{"formula": "Y-Pd-Cu compound Y₃PdCu₂", "sg": "P4/mmm", "case": "neutral Y vacancy defect (Vac_Y) (next to 4 Cu and 4 Pd), 24-atom supercell, referenced to the pure elements", "xc": "DFT-r2SCAN", "remark": "doubtful", "ΔE_f [eV]": 2.19}
{"formula": "Hf₃PtS₄Se₄", "sg": "Cm", "case": "neutral Se vacancy defect (Vac_Se) (site 3 of 4), 24-atom simulation cell", "xc": "B3LYP", "calculated largest gap near E_F [eV]": 0.763, "calculated energy gap between occupied and unoccupied states [eV]": 0.763}